Crystal, Symmetry, Method, States at the Fermi level [per eV per atom]
tetragonal SrAgSi3, I4mm, r2SCAN meta-GGA, 0.23
tetragonal Sc2IrSi2, P4/mbm, r2SCAN meta-GGA, 0.57